β-Si3N4 (0001) facet functionalized with NH2 at 6.0/nm² and NH at 6.0/nm², C atom (in C3H9AlNO; bonded to 3 H and C; one of 2 alike) of the adsorbed product of the step N-AlMe(OiPr)* + NH3 → N-Al(NH2)(OiPr)* + CH4 (earlier: AlMe2(OiPr) monomer binds at N-H and loses Me as CH4), coverage 0.67 × 10¹⁴ cm⁻²
functional: r2SCAN on r2SCAN+rVV10 geometries
remark: the product may have lower forms
ground-state partial charge on C from Bader analysis: -0.07 e
QTAIM charge of C in the presence of the core hole, including the hole's charge: -1.12 e
adsorbate Bader electron gain in the core-hole state (overstates charge transfer): 0.10
range of initial-state C 1s core-level shifts among like atoms (max − min): 0.10 eV

bare Cu(111), C atom (bonded to 3 H and N; one of 2 alike) of intact adsorbed SiMe3(NMe2), coverage 1.14 per nm²
functional: r2SCAN on r2SCAN+rVV10 geometries
ground-state partial charge on C from Bader analysis: 0.31 e
QTAIM charge of C in the presence of the core hole, including the hole's charge: -0.80 e
adsorbate Bader electron gain in the core-hole state (overstates charge transfer): 0.37